DFT results

When the gas-phase electron-impact dissociative ionization e + TaOF2 → TaOF⁺ + F + 2e is calculated with ωB97M-V//ωB97X-D3(BJ) (remark: not checked against measurements), the Eth (thermochemical, 0 K) is 14.88 eV.
We ran r2SCAN on r2SCAN+rVV10 geometries on the reaction Ta-N + HF → Ta-F + H-N of one molecule with one Ta-N bond in Ta3N5 in non-crystalline form (at one 2.07 Å bond picked as typical, with the attacked Ta bonded to 5 N, and the leaving N to 3 Ta at angles of 103° and 121° to the bond) (remark: the same calculation in r2SCAN+rVV10 missed its lab check on reaction energies; a learned potential made the glass; other bonds change too; the search is unsure in glasses with a metal; the molecule splits at another bond first; the attacked bond doesn't fully break) and found that its energy change on reaction, starting from the free gas and the gas-free glass (negative when favoured) is -0.48 eV.
When the gas-phase dissociative electron attachment e⁻ + MoCp(allyl)(CO)2 → MoCp(allyl)(CO)⁻ + CO is calculated with r2SCAN-D4//ωB97X-D3(BJ) (remark: not checked against measurements), the Eth (thermochemical, 0 K) is 0.93 eV.
We ran scalar-relativistic r2SCAN on a single gas-phase pair of neutral Na and Au atoms (lowest electronic state found, the interaction energy over the bare nuclei's repulsion) (remark: not checked against measurements) and found that its interatomic screening function at 2 Å separation is -0.000159 and its interatomic screening function at 2.2 Å separation is -0.000366.